the Y-Cd compound YCd₃ (Cmcm) was studied in DFT-PBEsol, where its net spin moment equals 0.00 μB per atom. Within DFT-r2SCAN, zirconium titanium arsenide (ZrTi₃As₄) (P3m1) is found to have a net spin moment of 0.00 μB per atom. Within DFT-r2SCAN, hafnium zirconium nickel phosphide (HfZrNiP) (P2₁/m) is found to have a net spin moment of 0.00 μB per atom. Cu5Sn7 (I4mm) was studied in DFT-r2SCAN, where its net spin moment equals 0.00 μB per atom.